First-principles data

SiCl₂ adsorbed on the Co/Si termination of CoSi₂(110) was studied in rev-vdW-DF2, where its shortest bond from adsorbate Si to surface Co equals 2.20 Å, its shortest bond from adsorbate Si to surface Si equals 2.42 Å and its longest Cl-Si bond length within the adsorbate equals 2.09 Å.
Within rev-vdW-DF2, SiH₃Cl adsorbed on the Co/Si termination of CoSi(100) is found to have a shortest bond from adsorbate Si to surface Co of 2.24 Å, a shortest bond from adsorbate H to surface Co of 1.53 Å, a shortest bond from adsorbate Cl to surface Co of 2.35 Å, a longest Si-H bond length within the adsorbate of 1.85 Å and a Si-Cl bond length within the adsorbate of 2.29 Å.
Within rev-vdW-DF2, SiH3 adsorbed on Co(0001) is found to have a shortest bond from adsorbate Si to surface Co of 2.23 Å, a shortest bond from adsorbate H to surface Co of 1.58 Å and a longest Si-H bond length within the adsorbate of 1.76 Å.